C4Br4S3 (space group P-1), -0.75% biaxial strain in the (010) plane | HSE06+D3 | theoretical smallest direct gap: 2.762 eV
trigonal V4Se7S (space group P3m1, #156), ferromagnetic configuration | optB88-vdW | density of states within about 0.4 eV of the Fermi level: 0.626 states/eV per atom | spin polarisation near the Fermi level: 28.17 % | largest spin moment on one atom: 1.050 μB
ZnTiN2 (space group Pna21) | PBEsol | hole mass (harmonic mean over directions): 1.412 m_e
tetragonal AlKSe2 (space group I4/mcm, #140) | HSE06 | theoretical smallest direct gap: 4.049 eV
trigonal Al4Ga2N3As3 (space group P3m1, #156) | PBEsol | density: 4.361 g/cm³ | mean distance to the nearest neighbour: 2.075 Å | lattice constant a: 3.561 Å | lattice constant c: 17.82 Å | mean distance from the N site to its 4 nearest neighbours: 2.057 Å
trigonal diniobium carbide (Nb2C) (space group P-3m1, #164), +0.75% (10-10) biaxial strain | TM | volume: 14.1 Å³/atom
LaInCuTeSe2 (space group Pm) | PBEsol | formation energy: -0.82 eV/atom
tetragonal AlGaIn2S4 (space group I-4, #82) | TASK | theoretical band gap: 2.69 eV